DFT results

* organosilicate glass (SiCOH) with one methyl group to each Si (modelled as Si22C22O33H66), one He atom, at one cell's bottleneck, centred 1.64 Å from the nearest atom of the undisturbed glass, closest contact He to H 2.29 Å: rev-vdW-DF2 on r2SCAN+rVV10 geometries (remark: not checked against measurements; the glass is a bond-switching model; the top is approximate, as no saddle converged) energy barrier for permeation from the gas phase to the highest saddle point on the most favourable path through the glass 0.09 eV, migration barrier from the lowest-energy site to the highest saddle point on the most favorable path through the glass 0.15 eV
* hcp Pb: RPBE + Boltzmann transport with electron-phonon scattering (remark: the same calculation in r2SCAN missed its lab check on Hall coefficients for a constant mean free path; the phonons aren't converged) ordinary Hall effect (OHE) coefficient in a weak a-axis magnetic field at 295 K (negative for electrons) 0.992 ×10⁻¹⁰ m³/C, ordinary weak-field Hall coefficient at 295 K with the field along the c axis (negative for electron-like carriers) 0.873 ×10⁻¹⁰ m³/C, orientationally averaged weak-field ordinary Hall coefficient at 295 K 0.952 ×10⁻¹⁰ m³/C, 295 K Hall mobility calculated from directional means (phonon scattering only) 4.0 cm² V⁻¹ s⁻¹
* calcium- and tantalum-codoped wurtzite GaN, with 33.3% and 16.7% of cation sites occupied, respectively, σ = 0, Ga24Ca16Ta8N48 SQS (one configuration), homogeneous P reversal, wurtzite → h-BN-like → inverted wurtzite: r2SCAN+rVV10 (remark: not checked against measurements) polarization switching barrier 109.9 meV per formula unit, energy difference between the reversed and initial states at fixed dopant positions -15.8 meV per formula unit, P_s = ΔP/2 along the c axis 108.0 μC cm⁻²
* amorphous In-Ga-Zn oxide (In:Ga:Zn = 4:1:1), O atom (bonded to 2 In, 1 Ga and 1 Zn at 2.05 to 2.17 Å), defect-free, quenched sample 1: r2SCAN with semicore states (remark: such values missed their lab check; a learned potential made the glass) ¹⁷O quadrupolar coupling constant C_Q -2.13 MHz
* the gas-phase reaction W(iPr)F5 → WF5 + iPr: a collision-limit estimate on ωB97M-V//PBE0-D3(BJ) (remark: not checked against measurements) maximum possible log10 k∞ at 200 °C, k∞ in s⁻¹ 1.5, maximum possible log10 k∞ at 300 °C, k∞ in s⁻¹ 4.8, maximum possible log10 k∞ at 400 °C, k∞ in s⁻¹ 7.1
* the reaction TaNI2* → TaNI* + I* on N-terminated ε-TaN(10-11): harmonic transition-state theory on RPBE//rev-vdW-DF2 (remark: an earlier saddle may be higher) 200 °C forward rate constant, log10(k/s⁻¹) 10.0, 300 °C forward rate constant, log10(k/s⁻¹) 10.4, 400 °C forward rate constant, log10(k/s⁻¹) 10.6, log10 of the site-normalized backward rate constant in s⁻¹ at unit coverages, 300 °C 9.2
* low-density amorphous InGaZnO4 (4.75 g/cm³), O atom (neighbours Zn at 1.92 Å (which has 3 O), Zn at 2.02 Å (4 O), Zn at 2.11 Å (4 O), In at 2.12 Å (5 O); 3.0 Å from the defect) at an O vacancy holding one H (charge +1; as H on metal; the missing O was bonded to 1 Ga and 2 Zn; nearest metals Ga at 1.8 Å, Zn at 2.1 Å, Zn at 2.8 Å, In at 3.1 Å and Ga at 3.7 Å): LAK on r2SCAN geometries (remark: such values missed their lab check; a learned potential made the glass) ¹⁷O quadrupolar coupling constant C_Q -1.55 MHz, asymmetry η_Q of the quadrupole coupling tensor 0.66
* the gas-phase reaction HfCl4 → HfCl3 + Cl: PBE0-D3(BJ) (remark: not checked against measurements) enthalpy of reaction at 298 K 499.5 kJ/mol, ΔS_rxn (298 K, 1 bar) 144 J/(mol K)
* pristine RuAl(110), surface Ru atom (bonded to 6 Al and 4 Ru, and to Cl and Al of the adsorbate; 0.1 Å above the adsorbate-free surface's top heavy atom) beside reacted AlMeCl2 (split into CH3AlCl (on Ru) and Cl (on Al and Ru)), surface coverage 1.00 nm⁻²: PBEsol ΔSCF on r2SCAN+rVV10 geometries (remark: its lab check passed, but had no case like this; other products may be lower) XPS chemical shift of Ru 3d5/2 from the substrate component 0.13 eV
* gas-phase dissociative electron attachment e⁻ + Hf(EtCp)(NMe2) → Hf(NMe2) + EtCp⁻: ωB97M-V//ωB97X-D3(BJ) (remark: not checked against measurements; spin-contaminated) thermodynamic threshold (T = 0 K) 2.49 eV
* gas-phase reaction Sn(OiPr)4 → Sn(OH)(OiPr)3 + propene: transition-state theory on ωB97M(2)//PBE0-D3(BJ) (remark: not checked against measurements) log10 of the high-pressure-limit rate constant in s⁻¹ at 200 °C -12.9, log10 of the high-pressure-limit rate constant in s⁻¹ at 300 °C -8.1, log10 of the high-pressure-limit rate constant in s⁻¹ at 400 °C -4.7
* clean Si(001)-2×1, with its top layer of Sb, reaction Al (adatom) + Sb (top layer) → Al (top layer) + Sb (adatom) (incorporation of an adatom), cell area 2.36 nm²: r2SCAN+rVV10 mean length of the Al atom's bonds to the host (as an adatom) 2.98 Å, mean length of the Al atom's bonds to the host (in the top layer) 2.46 Å
* tetragonal (P42/nmc) phase of ZrO2 with cation-site Ga on 6.25% of cation sites and anion-site F on 3.12% of anion sites, σ = 0, single SQS configuration, Zr30Ga2O62F2: HSE06 (remark: not checked against measurements; the tetragonal cell is distorted, and is tetragonal only on average) smallest pseudocubic lattice constant 5.085 Å, intermediate pseudocubic lattice parameter 5.088 Å, long-axis lattice parameter of the pseudocubic cell 5.251 Å
* the gas-phase dissociation Cu(CO)3⁺ → Cu(CO)2 + CO⁺: ωB97M-V//ωB97X-D3(BJ) (remark: not checked against measurements) D(0 K) 9.20 eV
* CH2CHCH2(ads) → CH2CCH2(ads) + H(ads) on the Mo(321) surface: harmonic transition-state theory on r2SCAN+rVV10//rev-vdW-DF2 (remark: the same calculation in rev-vdW-DF2 missed its lab check on barriers) 200 °C forward rate constant, log10(k/s⁻¹) 4.9, 300 °C forward rate constant, log10(k/s⁻¹) 6.2, 400 °C forward rate constant, log10(k/s⁻¹) 7.2, log10 of the site-normalized backward rate constant in s⁻¹ at unit coverages, 300 °C 3.2
* (0001) surface of LaF3, reaction La(acac)2* + F* → La vacancy + LaF(acac)2(g) at a top La atom (originally bonded to 9 F), 1.33 nm² supercell: HSE06-D3(BJ)//r2SCAN+rVV10 (remark: not checked against measurements; a state may be metastable) energy to desorb the etch product 5.31 eV